DFT results

compound	space group	system	theory	remark	result	expt.
cinnabar-type HgTe	-	Ca_Hg, site fraction 1/12	r2SCAN0	-	theoretical largest energy gap near the Fermi level 1.885 eV; theoretical energy gap between occupied and unoccupied states 1.885 eV	undoped HgTe (F-43m): band gap 0.0 eV (300 K)
chalcopyrite ZnSiAs2	-	Ge_Zn, x_Ge = 25%	LAK	-	theoretical largest energy gap near the Fermi level 0.286 eV; theoretical energy gap between occupied and unoccupied states 0.000 eV	undoped ZnSiAs2 (chalcopyrite, I-42d): band gap 1.7 eV (300 K, direct)
delafossite LaCuO2	R-3m	Lu substituting for La, 1 in 8	DFT (PBEsol)	-	theoretical largest energy gap near the Fermi level 2.294 eV; theoretical energy gap between occupied and unoccupied states 2.294 eV	-
MoI3	Pmmn	Br substituting for I (site 2 of 4), 1 in 24	HSE06 hybrid DFT	-	theoretical largest energy gap near the Fermi level 2.534 eV; theoretical energy gap between occupied and unoccupied states 2.534 eV; total magnetic moment per cell 0.000 Bohr magnetons; maximum site-projected spin moment 2.323 Bohr magnetons	-
Ga2TeS	-	V_Ga^{0} (next to 1 Ga, 2 S and 1 Te) in a sheet, supercell of 32 atoms	HISS	-	theoretical largest energy gap near the Fermi level 2.198 eV; total magnetic moment per cell 1 Bohr magnetons; maximum site-projected spin moment 0.127 Bohr magnetons	-
ringwoodite (Mg2SiO4)	-	-	DSH	-	theoretical largest energy gap near the Fermi level 9.109 eV; theoretical energy gap between occupied and unoccupied states 9.109 eV	Mg2SiO4 (forsterite, Pnma): band gap 8.8 eV (298 K, approximate value)
SbBO3	-	Ti_Sb in a sheet, site fraction 1/6	HSE06 hybrid DFT	-	theoretical largest energy gap near the Fermi level 3.368 eV; theoretical energy gap between occupied and unoccupied states 3.368 eV; total magnetic moment per cell 1 Bohr magnetons; maximum site-projected spin moment 0.671 Bohr magnetons	-
titanite-type CaGe2O5	C2/c	Se_Ge (6-fold site), site fraction 1/8	HSE12s	-	theoretical largest energy gap near the Fermi level 4.107 eV; theoretical energy gap between occupied and unoccupied states 4.107 eV	-
Al4PSb3	R3m	Sb_P^{0}, supercell of 32 atoms	HSE06 hybrid DFT	-	theoretical largest energy gap near the Fermi level 0.990 eV; theoretical energy gap between occupied and unoccupied states 0.990 eV	-
GaCrF4	C2/c	Zn_Ga, site fraction 1/6	HSE06 hybrid DFT	-	theoretical largest energy gap near the Fermi level 1.704 eV; theoretical energy gap between occupied and unoccupied states 0.282 eV; total magnetic moment per cell 19 Bohr magnetons; maximum site-projected spin moment 2.976 Bohr magnetons	-
ZnBeSe2	P-4m2	-	HISS	-	theoretical largest energy gap near the Fermi level 3.884 eV; theoretical energy gap between occupied and unoccupied states 3.884 eV	-
MnRbI3	P63/mmc	Al_Mn, site fraction 1/6	r2SCAN meta-GGA	-	theoretical largest energy gap near the Fermi level 1.577 eV; theoretical energy gap between occupied and unoccupied states 0.713 eV	-
CrScO3	Pnma	V_Sc^{0}, supercell of 40 atoms	DFT (PBEsol)	not the ground state	theoretical largest energy gap near the Fermi level 0.768 eV; theoretical energy gap between occupied and unoccupied states 0.000 eV	-
beta-As2Te3	R-3m	Pd_Te (3-fold site), site fraction 1/21	r2SCANh	-	theoretical largest energy gap near the Fermi level 0.255 eV; theoretical energy gap between occupied and unoccupied states 0.255 eV	undoped As2Te3 (C2/m): band gap 1.0 eV (298 K)
rhombohedral InSe	-	-	HSE06+D3(BJ)	-	theoretical largest energy gap near the Fermi level 1.129 eV; theoretical energy gap between occupied and unoccupied states 1.129 eV	band gap 1.32 eV (rhombohedral, indirect)
MgSiO3 ilmenite	-	Fe_Si, x_Fe = 7.14%	DFT (PBEsol)	-	theoretical largest energy gap near the Fermi level 1.952 eV; theoretical energy gap between occupied and unoccupied states 0.239 eV	undoped MgSiO3 (enstatite, Pbca): band gap 8.8 eV (300 K, normal-incidence specular reflectance)
AlAgO2	P63/mmc	vanadium atom occupying an Ag lattice site, site fraction 1/8	r2SCAN+rVV10	-	theoretical largest energy gap near the Fermi level 0.290 eV	undoped AlAgO2 (β, cristobalite type): band gap 2.95 eV
YHSe2	-	V_Se^{0} (3-fold site) in a sheet, supercell of 32 atoms	DFT (PBEsol)	-	theoretical largest energy gap near the Fermi level 1.645 eV; theoretical energy gap between occupied and unoccupied states 1.645 eV	-
RhKSe2	R3m	Mn_Rh, x_Mn = 14.3%	BEEF-vdW	-	theoretical largest energy gap near the Fermi level 0.335 eV; theoretical energy gap between occupied and unoccupied states 0.000 eV	-
Ga6PAs3Sb2	C222	O_i^{0}, supercell of 24 atoms	HSE06 hybrid DFT	-	theoretical largest energy gap near the Fermi level 1.085 eV; theoretical energy gap between occupied and unoccupied states 1.085 eV	-
UCa3O6	R-3	-	HSE06 hybrid DFT	-	theoretical largest energy gap near the Fermi level 4.196 eV; theoretical energy gap between occupied and unoccupied states 4.196 eV	-
Cs2Te3	Immm	V_Te^{0} (4-fold site), supercell of 35 atoms	DD-r2SCANH	doubtful: a hybrid seldom loses a moment, so this one has probably kept a false state from its start	theoretical largest energy gap near the Fermi level 1.728 eV; total magnetic moment per cell 0.000 Bohr magnetons; maximum site-projected spin moment 0.060 Bohr magnetons	-
Se2F	P1	-	HSE06+D3(BJ)	-	theoretical largest energy gap near the Fermi level 1.884 eV; theoretical energy gap between occupied and unoccupied states 1.884 eV	-
Al4BaS7	Pmn21	Se_S (site 3 of 4), site fraction 1/14	HSE06 hybrid DFT	-	theoretical largest energy gap near the Fermi level 4.009 eV; theoretical energy gap between occupied and unoccupied states 4.009 eV	-